First-principles data

We ran ωB97M(2) with measured sublimation enthalpies on the reaction MoO2I2(g) + Si2H6(g) → Mo(s) + 2 SiO(g) + 3 H2(g) + 2 I(g) (remark: the same calculation in ωB97M-V missed its lab check) and found that its enthalpy of reaction at 298 K is 4.49 eV.

When the reaction GeH3* → GeH* + H2(g) (elimination from an adsorbed fragment; the group's H leaves with one of its own H atoms) at two bonded surface atoms (Si-GeH3 and Si-H) on otherwise hydrogen-terminated Si(110) surface (lateral cell area of 1.25 nm²) is calculated with HSE06-D3(BJ)//r2SCAN+rVV10 (remark: not checked against measurements; the surface rearranged as it relaxed), the ΔE_rxn (separated products) is 1.39 eV, the energy of reaction to the adsorbed products (desorption not included) is 1.25 eV and the E_des of the gaseous product is 0.14 eV.